Crystal  System  Theory  Remark  Energy to remove a neutral SiF(NH₂) fragment to infinity without any relaxation [eV]
NH₂/NH-terminated a-Si₃N₄, reconstructed, then dosed with HF at 3.4 nm⁻²  recoil ejection of SiF(NH2) from the surface, kick along the outward normal to the group SiF(NH2) as a whole, which has 2 Si-N bonds to the surface and whose Si lies 2.02 Å below the highest atom, 1.16 nm² cell at 0 K  PBEsol on r2SCAN geometries  not checked against measurements; a learned potential made the glass  8.62